DFT results

r²SCAN run on MgZn2SeTe2 [P3m1], +1.2% [0001] uniaxial strain finished: average strain perpendicular to the loading direction = -0.305 %
PBEsol run on AgAcPH [P4/nmm], [100]–[001] shear strain: +2.4% finished: mean density of states in a window of roughly ±0.2 eV centred on EF = 0.029 states/eV per atom, strain energy = 2.008 meV/atom, shear component of the stress tensor = 1.480 GPa
r²SCAN run on AuInAg2 [P4/mmm] finished: lowest zone-center optical phonon frequency (negative if imaginary) = 60.60 cm⁻¹
LDA run on TaNb2Ge6 [C222] finished: mean density of states in a window of roughly ±0.2 eV centred on EF = 0.396 states/eV per atom
r²SCAN run on SrNiP [P-6m2], same cell size and shape as SrPtP finished: mean nearest-neighbor separation = 2.670 Å, ⟨dNN⟩ (Ni site, 3-fold coordination) = 2.365 Å
RPA@r2SCAN run on In3BN4 [P-43m] finished: enthalpy of formation = -0.01 eV atom⁻¹
PET-OMat-S+D3(BJ) (machine-learned potential) run on SrIn2I4 [C2/m], at 1 GPa finished: volume per atom = 38.6 Å³ per atom
PBEsol run on SnSiGe2 [P3m1], +2% biaxial strain in the (0001) plane finished: computed electronic band gap = 0.00 eV
HSE06 run on PdNi2InSb [P3m1], at 7.5 GPa (remark: without LO-TO splitting) finished: highest phonon wavenumber at q = 0 (without LO–TO splitting) = 297 cm⁻¹
PBEsol run on SrNiZnAl2 [I4mm] finished: bulk modulus B = 70 GPa
LDA run on titanium mononitride [P63/mmc], initial structure: wurtzite (remark: doubtful: it includes the strain energy of another functional's geometry) finished: total energy with respect to the NaCl-type structure = 160.6 meV/atom
PET-MAD-S 1.6 (machine-learned potential) run on ZnIn3PSe4 [P1] finished: elastic Debye temperature θD = 224.0 K
PET-OMAD-S (machine-learned potential) run on ordered CdS0.8Se0.2 [I-4] finished: lowest zone-center optical phonon frequency (negative if imaginary) = 51.39 cm⁻¹, κl,avg (300 K) = 9.663 W/mK, κL perpendicular to c at room temperature = 9.950 W/mK, phonon thermal conductivity along the c-axis at room temperature = 9.087 W/mK, Tr(κL)/3 at room temperature with zero isotopic mass variance = 9.959 W/mK
SevenNet-0 (machine-learned potential) run on MgYScNi2 [I-4m2], on the lattice of MgYScPt2 (remark: without LO-TO splitting) finished: highest phonon wavenumber at q = 0 (without LO–TO splitting) = 263 cm⁻¹
LAK run on ScAgCuSi [F-43m] finished: mean density of states in a window of roughly ±0.2 eV centred on EF = 0.288 states/eV per atom, Fermi velocity averaged over the Fermi surface = 7.830 10⁵ m/s
PBEsol run on magnesium boronitride [P63/mmc] finished: enthalpy of formation = -0.94 eV atom⁻¹
HSE06 run on CdAg2TiS4 [I-4] finished: computed electronic band gap = 2.11 eV
PBEsol run on rock-salt BaSe [Fm-3m] finished: Voigt–Reuss–Hill shear modulus = 22.80 GPa, isotropic Young's modulus in the Voigt–Reuss–Hill (VRH) scheme = 57.55 GPa, c11 = 93.52 GPa, c12 = 13.78 GPa, c44 = 15.39 GPa
LDA run on ordered Hf0.25Zr0.75Zn [Im-3m] finished: enthalpy of formation = -0.29 eV atom⁻¹
r²SCAN run on Pt3Ag [I4/mmm] finished: mean density of states in a window of roughly ±0.2 eV centred on EF = 1.241 states/eV per atom, Fermi velocity averaged over the Fermi surface = 2.882 10⁵ m/s, orientationally averaged unscreened plasma frequency = 5.211 eV, intraband plasma frequency ωp (E ∥ ab) = 5.426 eV, orientation-averaged ρλ product = 7.681 10⁻¹⁶ Ω m², basal-plane ρλ = 7.112 10⁻¹⁶ Ω m²
HISS run on CaInGe [P63/mmc] (remark: without LO-TO splitting) finished: highest phonon wavenumber at q = 0 (without LO–TO splitting) = 231 cm⁻¹
r²SCAN run on Cs3Ga3Sb2AsH3 [R3] finished: maximum phonon frequency at Γ (simulation cell) = 1641 cm⁻¹, mixing energy relative to CsGaSbH and CsGaAsH in the P3m1 structure = 0.578 meV/atom
rVV10 run on germanium(IV) selenide [I-42d], biaxially strained by +3% in the (110) plane (remark: doubtful: it relaxed to a cell whose proportions differ from the given one's by over 8%) finished: strain energy = 6.828 meV/atom, mean in-plane stress σ∥ (positive = tensile) = 1.306 GPa
r²SCAN run on MnW3V8 [P-4m2] finished: ρ_calc = 10.04 g/cc, mean nearest-neighbor separation = 2.578 Å, unit cell dimension a = 4.901 Å, unit cell dimension c = 6.980 Å, mean W–neighbor distance (16 nearest neighbors) = 2.913 Å, mean Mn–neighbor distance (16 nearest neighbors) = 2.912 Å
PBEsol+SOC run on HfZr2Co6Sn3 [Immm] finished: computed electronic band gap = 0.00 eV
PBEsol run on Ni5Pd3Ag2 [C2] (remark: doubtful: it relaxed to a cell whose proportions differ from the given one's by over 8%) finished: mixing energy relative to Pd4Ag and Ni4Ag in the Immm structure = 46.01 meV/atom, νH = 0.342, polycrystalline longitudinal elastic wave velocity vl = 5.070 km/s, isotropic aggregate VS = 2.484 km/s, elastic Debye temperature θD = 353.4 K
HSE06 run on Sr2AlO3H [I4mm], biaxially strained by -3% in the (110) plane finished: computed lowest direct band-gap energy E_dir = 6.027 eV
r2SCAN+D3(BJ) run on Y4TeSe3At4 [Cm] finished: volume per atom = 35.9 Å³ per atom
r²SCAN run on BaGa2As2O7 [R32] finished: electron effective mass m* = 1.76 m0
HSE06+BSE run on strontium dialuminate [C2/c], biaxially strained by +2% in the (001) plane finished: BSE refractive index at 589 nm = 1.717 [measured: unstrained SrAl4O7 (C2/c): refractive index = 1.614 (at 589 nm, least principal value)]
SevenNet-0 (machine-learned potential) run on PbLaZnNbO6 [R3] (remark: without LO-TO splitting) finished: highest phonon wavenumber at q = 0 (without LO–TO splitting) = 714 cm⁻¹
OFR2 run on Ba2HfZrSi2O10 [P-1] (remark: doubtful: the cell and its end members may not have kept one structure) finished: mixing energy relative to BaHfSiO5 and BaZrSiO5 in the C2/c structure = -10.14 meV/atom